[r2SCAN on HSE06 geometries] rutile tin dioxide, Ga–Ta defect pair (GaSn–TaSn), charge +1, spin 1/2, about Cs symmetry, nucleus: Sn with 6 O at 2.05 to 2.09 Å, 4.86 Å from the atom with the most spin, mean of 2 alike (remark: the isotropic part lacks core polarization): isotropic ¹¹⁹Sn hyperfine coupling constant A_iso = 20.8 MHz, anisotropic part (A∥ − a)/2 of the ¹¹⁹Sn hyperfine interaction = -0.36 MHz